Simulation summary

Within r²SCAN+U, CsBiFe2O5 (space group P2/c) is found to have a largest atomic moment of 3.67 μB, a magnetisation of 0.00 T and a lead of parallel spins over the best other order of -274 meV per magnetic atom.
Within DFT (PBE), C15 LuCo2 is found to have a largest atomic moment of 1.18 μB, a magnetisation of 0.51 T, a size of the spin polarisation at Fermi level of 65 % and a lead of parallel spins over the best other order of 30 meV per magnetic atom.